Calculated properties

| formula | system | method | remark | 0 K thermochemical threshold energy [eV] |
|---|---|---|---|---|
| the gas-phase dissociative ionization e⁻ + IrCp(NH3) → IrCp⁺ + NH3 + 2 e⁻ | - | PBE0-D3(BJ)//ωB97X-D3(BJ) | not checked against measurements | 8.05 |
| gas-phase ion-pair formation e⁻ + Me2C=CH2 → CH3C(CH2)2⁺ + H⁻ + e⁻ | parent molecule: isobutene | PBE0-D3(BJ)//ωB97X-D3(BJ) | not checked against measurements | 10.95 |